H_i defect in amorphous In-Ga oxide, cation ratio In:Ga = 3:1, in charge state -1, bonded as H–O(In)2 with O–In distances 2.16, 2.24 Å, next O 2.4 Å from H
functional: r2SCAN meta-GGA
remark: a learned potential made the glass; this method's wavenumbers just missed their lab check
harmonic O–H stretch wavenumber: 3618 cm-1
O–H distance: 0.973 Å
Bader charge on H: 0.57 e